Computed values

Calculations on the etch step (*O)3Si(OSi(CH3)3) + HF(g) + HF(g) → (*O)2SiF(OSi(CH3)3) + *OH + HF(g) (HF breaking the Si-O back bond, with a second HF as the proton's relay) on trimethylsilylated amorphous SiO2 (2.1 OSi(CH3)3 nm⁻², 2.1 OH nm⁻²) (at the Si that starts bonded to O at 1.60, O at 1.60, O at 1.66 and O at 1.66 Å, whose 1.66 Å bond breaks, 1.45 nm² cell) with rev-vdW-DF2//r²SCAN+rVV10 (remark: r2SCAN+rVV10 missed its lab check on barriers; one patch of a glass that a learned potential made; one site of one small amorphous model; the reference surface relaxed to a lower form) yield a barrier height ΔE‡ above the adsorbed pre-reaction complex of 0.83 eV, an E_TS (relative to separated reactants) of -0.10 eV and a reverse barrier from the adsorbed products of 1.17 eV.